Computed values

r2SCAN predicts that orthorhombic La3Pt2Sn3 (Cmcm, no. 63) has a calculated band gap of 0.00 eV. r2SCAN gives monoclinic K2NaSbS3 (Cc, no. 9) an enthalpy of formation of -1.10 eV atom⁻¹. HSE06 predicts that monoclinic Ac2ZnZrO6 (C2/m, no. 12) has a calculated band gap of 5.54 eV. r2SCAN+D4 predicts that monoclinic LiScSe2 (C2/m, no. 12) (gap: HSE06, wavelength: 589, thickness: 500) has a calculated Kane energy EP of the lowest direct interband transition of 0.25 eV.